When BiAgRbCl6 [#5] is calculated with r2SCAN+rVV10, the electrons per atom (filled shells, Bi 6p) is 1.8, the electrons per atom (filled shells, Cl 3p) is 5.5 and the band centre from the valence band top (filled shells, Cl 3p) is -1.88 eV.
We ran DFT (r2SCAN) on LiEuAs2O7 [P1] and found that its mean electron mass is 14.00 m_e.
We ran r2SCAN+rVV10 on Ga2AgTlCl8 [#148] and found that its electron mass (in the ab plane) is 0.55 m_e and its electron mass (along c) is 27 m_e.
We ran r2SCAN+U on Ni2P5O16 [#13] and found that its net moment is 0.04 μB/atom.
When PbEu2 [#62] is calculated with DFT (r2SCAN), the electrons per atom (filled shells, Eu 5d) is 1.4, the band centre from the Fermi level (filled shells, Eu 5d) is -2.00 eV, the electrons per atom (filled shells, Eu 4f) is 6.9, the band centre from the Fermi level (filled shells, Eu 4f) is -0.40 eV, the electrons per atom (filled shells, Pb 6s) is 1.4 and the band centre from the Fermi level (filled shells, Pb 6s) is -8.42 eV.
When Zn3Au4Y [#166] is calculated with DFT (r2SCAN), the reflectance (450 nm) is 62 %, the reflectance (550 nm) is 67 %, the reflectance (633 nm) is 77 % and the reflectance (650 nm) is 77 %.
When Sn2GaMnS5 [#36] is calculated with r2SCAN+rVV10, the electrons per atom (filled shells, Mn 3d) is 5.3, the band centre from the Fermi level (filled shells, Mn 3d) is -3.53 eV, the electrons per atom (filled shells, Ga 4s) is 1.0, the band centre from the Fermi level (filled shells, Ga 4s) is -8.75 eV, the electrons per atom (filled shells, Ga 4p) is 1.7 and the electrons per atom (filled shells, Sn 5s) is 1.8.
We ran r2SCAN+rVV10 on DyTeI [#59] and found that its hole density of states mass is 1.1 m_e, its effective density of valence states at 300 K is 3e+19 per cm³ and its distance to the next valence band is 0.13 eV.
We ran r2SCAN+rVV10 shifted to the HSE06 gap on BeBa2As2 [#72] and found that its refractive index at long wavelengths is 2.99, its electronic permittivity is 8.94, its refractive index at 589 nm is 3.57, its birefringence at long wavelengths is 0.266, its birefringence at 589 nm is 0.151 and its onset of direct absorption at 1 per μm is 1.17 eV.
When CrSrRbF6 [#74] is calculated with r2SCAN+U, the net moment is 0.33 μB/atom.
When AuCsBrCl2 [#139] is calculated with hybrid DFT (HSE06), the calculated band gap is 1.08 eV.
We ran r2SCAN+rVV10 on Cs2PdI3Br [Amm2] and found that its quadrupole coupling size (Br) is 248 MHz and its highest NQR line (Br) is 125 MHz.
When CaCu2SiS4 [I-42m] is calculated with DFT (r2SCAN), the field gradient Vzz (Ca) is 3.64 ×10²¹ V/m², the field gradient's asymmetry (Ca) is 0.00, the quadrupole coupling size (Ca) is 3.60 MHz, the highest NQR line (Ca) is 0.770 MHz, the field gradient Vzz (Cu) is 2.85 ×10²¹ V/m² and the field gradient's asymmetry (Cu) is 0.00.
When Al2AgNaS4 [#121] is calculated with DFT (r2SCAN), the calculated band gap is 2.63 eV.
When MnP2O7 [P-1] is calculated with r2SCAN+U, the field gradient Vzz (Mn) is -0.67 ×10²¹ V/m², the field gradient's asymmetry (Mn) is 0.12, the quadrupole coupling size (Mn) is 5.32 MHz and the highest NQR line (Mn) is 1.59 MHz.
When Pd2Mg9Ca3 [#71] is calculated with DFT (r2SCAN), the electrons per atom (filled shells, Pd 4d) is 9.7 and the band centre from the Fermi level (filled shells, Pd 4d) is -3.06 eV.